Calculated properties

interstitial H near the interface of Al2O3 on cation-terminated In0.5Ga0.5As(001), 0.6 Å into the amorphous Al2O3 from interface 1, the upper cation-terminated (001) face of In0.5Ga0.5As against Al2O3, bonded to 1 O at charge +1, bonded to 1 O at charge -1, Fermi level at the VBM of In0.5Ga0.5As, against H2 molecules; r2SCAN (remark: one site in one model; the H stays a proton, with its electrons on the stack's own atoms; not converged with the cell's size; not checked against measurements); formation energy (charge 0): 1.06 eV
cyclo[CH2CH2CH2CH2CH] adsorbed on Al-terminated D023-ZrAl3(110); optB88-vdW//rev-vdW-DF2 (remark: the same calculation in rev-vdW-DF2 missed its lab check); formation energy (against CH4(g) and H2(g)): 3.46 eV
vacant O site near the junction of SiO₂ with the (110) surface of Si, 3.4 Å into a-SiO₂ from interface 2, 2 Si neighbors, EF = E_VBM(Si), O₂ molecule reference; HSE06 (remark: one site in one model; its rebonding leaves an atom further out short of a bond; not checked against measurements); formation energy (charge +2): 5.51 eV
SiCl adsorbed on a silicon-terminated Mo₃Si(110) slab precovered with 14.8 fluorine atoms per nm², cell cross-section 1.35 nm^2; RPBE//rev-vdW-DF2 (remark: the same calculation in rev-vdW-DF2 missed its lab check on clean surfaces; the surface itself rearranges; the layer rearranges into a higher form than its reference, and a lower one may exist; the layer has a lower arrangement that the search missed; may include a further rebuilding of the surface); formation energy (against SiH4(g), HCl(g) and H2(g)): -0.02 eV
interstitial O near the interface of amorphous La2O3 on amorphous SiO2, 4.4 Å into the amorphous La2O3 from interface 1, bonded to 2 La + 1 Si at charge +2, bonded to 2 La + 1 Si at charge -2, Fermi level at the VBM of amorphous La2O3, against O2 molecules; HSE06 (remark: one site in one model; includes a wider rearrangement of the stack; the defect moves or rebonds away from this site; its depth differs with its charge; not checked against measurements); formation energy (charge -2): 3.30 eV
H* on I-precovered, Al/Ni-terminated NiAl(110) (7.5 I/nm²), cell cross-section 0.94 nm^2; r2SCAN+rVV10//rev-vdW-DF2 (remark: the same calculation in rev-vdW-DF2 missed its lab check on clean surfaces); formation energy (against H2(g)): -0.10 eV; change in adsorption energy from the clean surface (positive if weaker): 0.35 eV
atomic Si adsorbed on Ru/Si-terminated CsCl-type RuSi(110) precovered with 6.2 C per nm², cell cross-section 0.97 nm^2; rev-vdW-DF2 (remark: this method missed its lab check on clean surfaces; the surface itself rearranges; may include a further rebuilding of the surface); formation energy (against SiH4(g) and H2(g)): 0.13 eV; change in adsorption energy from the clean surface (positive if weaker): 0.22 eV
Ir(PF₃) adsorbed on Si-terminated IrSi(011) (axes b < a < c) carrying 16.5 preadsorbed Si per nm², cell cross-section 1.57 nm^2; r2SCAN+rVV10//rev-vdW-DF2 (remark: the same calculation in rev-vdW-DF2 missed its lab check on clean surfaces; the surface itself rearranges; the layer rearranges into a higher form than its reference, and a lower one may exist); formation energy (against Ir(s), HF(g), PH3(g) and H2(g)): -3.92 eV; change in adsorption energy from the clean surface (positive if weaker): -1.16 eV
AlH(CH₃) on the Al/Ir-terminated (110) surface of IrAl at an initial F coverage of 9.8 atoms nm⁻², cell cross-section 1.02 nm^2; rev-vdW-DF2 (remark: this method missed its lab check on clean surfaces; the surface itself rearranges; the layer rearranges into a higher form than its reference, and a lower one may exist; the layer has a lower arrangement that the search missed; the search may have missed a lower arrangement of the layer; may include a further rebuilding of the surface); formation energy (against Al(s) and CH4(g)): -3.14 eV
interstitial O near the interface of SiO₂ with Al₀.₂₅Ga₀.₇₅N of either polarity, 2.4 Å into the Al0.25Ga0.75N from interface 2, the N face, (000-1), of Al0.25Ga0.75N against SiO2, bonded to 2 Al + 2 Ga at charge +2, bonded to 2 Al + 1 Ga at charge -2, Fermi level at the VBM of Al0.25Ga0.75N, against O2 molecules; HISS (remark: one site in one model; includes a wider rearrangement of the stack; not converged with the cell's size; an unsure charge correction; not checked against measurements); formation energy (charge -2): 6.04 eV
interstitial O near the interface of GeO2 on Ge(001), 0.6 Å into the amorphous GeO2 from interface 1, bonded to 2 Ge at charge 0, bonded to 2 Ge at charge -2, Fermi level at the VBM of Ge, against O2 molecules; r2SCAN (remark: one site in one model; not checked against measurements); formation energy (charge -2): -0.88 eV
silicon vacancy near the interface of silicon pseudomorphic to Si₀.₇₅Ge₀.₂₅(001), distance 7.6 Å into Si₀.₇₅Ge₀.₂₅ from interface 1, 1 Ge + 3 Si coordinated site, EF at VBM of Si₀.₇₅Ge₀.₂₅, elemental Si reference; HISS (remark: one site in one model; not checked against measurements); formation energy (charge +2): 4.31 eV; formation energy (charge +1): 4.27 eV; formation energy (charge -1): 5.09 eV; formation energy (charge -2): 6.41 eV
SiFI on Co/Si-terminated CoSi₂(110); rev-vdW-DF2 (remark: this method missed its lab check); formation energy (against HF(g), SiH4(g), HI(g) and H2(g)): -2.88 eV
Al(N(CH3)2)3Cl adsorbed on Al/Ru-terminated RuAl(110); r2SCAN+rVV10//rev-vdW-DF2 (remark: the same calculation in rev-vdW-DF2 missed its lab check; the slab's lower magnetic state isn't used); formation energy (against Al(s), CH4(g), NH3(g), HCl(g) and H2(g)): 1.20 eV
Ir(cyclo[C(CH2CH2)CHCHCHCH])(chd) adsorbed on Ir(100), chd: 1,3-cyclohexadiene; optB88-vdW//rev-vdW-DF2 (remark: the same calculation in rev-vdW-DF2 missed its lab check; an adsorbate's ring lies on the surface, and has nearly left its metal; some starts fell apart, so it may be short-lived); formation energy (against Ir(s), CH4(g) and H2(g)): 9.19 eV
an O vacancy holding one H in amorphous In-Nb oxide (In:Nb = 5:1), mean over sites, Fermi level at the conduction band minimum, against ½O2 and ½H2; r2SCAN (remark: a learned potential made the glass; not checked against measurements; single trapped electrons weren't searched, and may be lower in hybrids); formation energy (charge +1): 2.99 eV
In on Al's site near the interface of amorphous Al2O3 on amorphous InGaZn4O7, 5.1 Å into the amorphous Al2O3 from interface 2, at a site bonded to 5 O, Fermi level at the VBM of amorphous InGaZn4O7, against tetragonal In and fcc Al; HSE06 (remark: one site in one model; a hybrid's energy for a metal is a doubtful reference; not checked against measurements); formation energy (charge 0): 4.23 eV
additional H adatom on Rh(211) already carrying 11.2 H atoms/nm², cell cross-section 1.07 nm^2; r2SCAN+rVV10//rev-vdW-DF2 (remark: the same calculation in rev-vdW-DF2 missed its lab check on clean surfaces; the slab's lower magnetic state isn't used); formation energy (against H2(g)): -0.57 eV; change in adsorption energy from the clean surface (positive if weaker): 0.10 eV
V_Ga near the interface of pseudomorphic Al₀.₅Ga₀.₅N on GaN(0001), 1.0 Å into the Al0.5Ga0.5N from interface 2, the N face, (000-1), of GaN against Al0.5Ga0.5N, at a site bonded to 4 N, Fermi level at the VBM of GaN, against α-Ga; HISS (remark: one site in one model; a broken-symmetry spin state; a hybrid's energy for a metal is a doubtful reference; not checked against measurements); formation energy (charge +1): 6.80 eV
Rh(C₂H₄)₂ on Al/Rh-terminated RhAl(110) with 4.0 preadsorbed Al(CH₃) per nm², cell cross-section 1.01 nm^2; optB88-vdW//rev-vdW-DF2 (remark: the same calculation in rev-vdW-DF2 missed its lab check on clean surfaces; an adsorbed state may be short-lived); formation energy (against Rh(s), CH4(g) and H2(g)): 3.01 eV; change in adsorption energy from the clean surface (positive if weaker): -0.11 eV
carbon interstitial (C_i) in the vicinity of the SiO₂–4H-SiC(1-100) interface, 5.1 Å into the amorphous SiO2 from interface 2, bonded to 1 O + 1 Si at charge +2, bonded to 1 O + 2 Si at charge -2, Fermi level at the VBM of 4H-SiC, against graphite; HSE06 (remark: one site in one model; includes a wider rearrangement of the stack; its depth differs with its charge; not checked against measurements); formation energy (charge -1): 7.55 eV; formation energy (charge -2): 12.16 eV
interstitial H in amorphous In-Sb oxide (In:Sb = 5:1), mean over sites, Fermi level at the conduction band minimum, against ½H2; DD-PBE0 (remark: a learned potential made the glass; not checked against measurements); formation energy (charge +1): -0.96 eV; formation energy (charge -1, counting only the hydride at -1): 1.35 eV
cubic Mo₃Al (Pm-3n), V_{Mo}⁰, rich limits from the elemental reference phases or the onset of spontaneous vacancy formation, neglecting secondary compound phases; optB86b-vdW on r2SCAN geometries (remark: not checked against measurements); formation energy (Mo-rich): 3.20 eV; formation energy (Al-rich): 2.90 eV
CH₂CHCH₂ adsorbed on Si-terminated NiSi₂(111) with 2.6 × 10¹⁴ atoms/cm² of predeposited Si, cell cross-section 1.15 nm^2; r2SCAN+rVV10//rev-vdW-DF2 (remark: the same calculation in rev-vdW-DF2 missed its lab check on clean surfaces); formation energy (against CH4(g) and H2(g)): 2.41 eV; change in adsorption energy from the clean surface (positive if weaker): -0.01 eV